4H-SiC [P6_3mc], F_C–V_Si center, 4H polytype, charge 0, spin 1/2, on the hexagonal site of C and the quasi-cubic site of Si, about C1 symmetry, nucleus: C with 4 Si at 1.87 to 1.90 Å, 2.93 Å from the atom with the most spin
functional: HSE
¹³C hyperfine A-tensor eigenvalue closest to zero: 12.2 MHz
¹³C hyperfine principal value A_2 (intermediate in magnitude): 12.3 MHz
¹³C hyperfine principal value A_zz (largest in magnitude): 21.6 MHz
core contribution to A_iso(¹³C): -2.92 MHz

cubic diamond (C), F_C defect, charge -1, spin 1, about C3v symmetry, nucleus: C with 4 C at 1.52 to 1.55 Å, 2.33 Å from the atom with the most spin, mean of 3 alike
functional: HSE
¹³C hyperfine A-tensor eigenvalue closest to zero: 17.0 MHz
¹³C hyperfine principal value A_2 (intermediate in magnitude): 17.1 MHz
¹³C hyperfine principal value A_zz (largest in magnitude): 22.9 MHz
core contribution to A_iso(¹³C): -1.60 MHz